Calculated properties

[LDA] Nb2RhS6, neutral missing Rh atom (VRh) in a sheet, simulation box of 45 atoms: DOS near E_F (about ±0.4 eV) = 0.463 states/eV per atom
[r²SCAN+SOC] Zr3SiN in Cmcm: DOS near E_F (about ±0.4 eV) = 0.448 states/eV per atom
[HSE] NbRh in Pmma: DOS near E_F (about ±0.4 eV) = 0.712 states/eV per atom
[GGA-PBEsol] Ti5Al2C2N in R-3m, Hf substituting for Ti (HfTi) (next to 3 C), 1/20 substitution: DOS near E_F (about ±0.4 eV) = 0.383 states/eV per atom
[AM05] TiVGe in I4/mmm, neutral missing Ge atom (Va(Ge)), simulation box of 30 atoms: DOS near E_F (about ±0.4 eV) = 0.753 states/eV per atom
[r²SCAN+SOC] CaAuAl in Pnma, neutral missing Ca atom (VCa), simulation box of 24 atoms: DOS near E_F (about ±0.4 eV) = 0.412 states/eV per atom
[HSE] InGa3P4 in Pm-3m (remark: doubtful: the k-mesh, or the interpolation on it, may be too coarse): DOS near E_F (about ±0.4 eV) = 0.414 states/eV per atom
[LDA] BaPdGa in P63/mmc: DOS near E_F (about ±0.4 eV) = 0.743 states/eV per atom
[PBEsol+U] Ba2MgAu6Al in R-3m, Eu substituting for Ba (EuBa), 1/6 substitution: DOS near E_F (about ±0.4 eV) = 0.405 states/eV per atom, spin polarisation near the Fermi level = 0.72 %, net magnetic moment of the simulation cell (spin only) = 7.107 μB, max. atomic spin moment m_s = 6.757 μB
[r²SCAN] TaNb5Co7 in R3m (remark: doubtful: the cells may be in different spin or electronic states, so their differences needn't come from the stated change): DOS near E_F (about ±0.4 eV) = 1.190 states/eV per atom
[LDA] Ba2CuO3 in Immm, Mo substituting for Cu (MoCu), 1/5 substitution: DOS near E_F (about ±0.4 eV) = 0.179 states/eV per atom
[GGA-PBEsol] PtNi3Si5 in P3m1, Pd substituting for Ni (next to 1 Pt and 7 Si), 1 in 12: DOS near E_F (about ±0.4 eV) = 0.303 states/eV per atom
[HSE] MgHfPtZn in F-43m, neutral Hf antisite on the Pt site (HfPt), simulation box of 32 atoms: DOS near E_F (about ±0.4 eV) = 0.489 states/eV per atom
[LDA] Mo9NiSi6 in C2, neutral missing Si atom (VSi) (next to 8 Mo and 2 Si), simulation box of 32 atoms: DOS near E_F (about ±0.4 eV) = 0.622 states/eV per atom
[HSE] NbRu2Ni in P4/mmm: DOS near E_F (about ±0.4 eV) = 0.563 states/eV per atom
[r²SCAN] ZrNb4VN6 in R3: DOS near E_F (about ±0.4 eV) = 0.313 states/eV per atom
[GGA-PBEsol] MgSc3S in Pm-3m, Fe substituting for Mg (FeMg), 1/8 substitution (remark: doubtful): DOS near E_F (about ±0.4 eV) = 0.893 states/eV per atom
[HSE] Y6Ga2Al in P-62m, neutral Y vacancy (11-fold site), 27-atom cell: DOS near E_F (about ±0.4 eV) = 0.821 states/eV per atom
[GGA-PBEsol] Ba2Ir3O9 in I23, F substituting for O (FO) (site 1 of 2), 1/18 substitution: DOS near E_F (about ±0.4 eV) = 0.533 states/eV per atom
[optPBE-vdW] CrCu7 in Fm-3m, neutral Cu antisite on the Cr site (CuCr), simulation box of 32 atoms: DOS near E_F (about ±0.4 eV) = 0.368 states/eV per atom, spin polarisation near the Fermi level = -4.98 %, net magnetic moment of the simulation cell (spin only) = 11.94 μB, max. atomic spin moment m_s = 3.354 μB
[LDA] C15 TiCo2 in Fd-3m, Sc substituting for Co (ScCo), 1/16 substitution: DOS near E_F (about ±0.4 eV) = 1.436 states/eV per atom
[GGA-PBEsol] SrMgPt2Zn in I-4m2: DOS near E_F (about ±0.4 eV) = 0.350 states/eV per atom
[LDA] Pt2PdSi4 in R-3m, Au substituting for Pt (AuPt), 1/8 substitution: DOS near E_F (about ±0.4 eV) = 0.318 states/eV per atom
[r²SCAN+SOC] Ba2Ca4Bi3F2 in I4/mmm, neutral Bi vacancy (9-fold site), 33-atom cell: DOS near E_F (about ±0.4 eV) = 0.564 states/eV per atom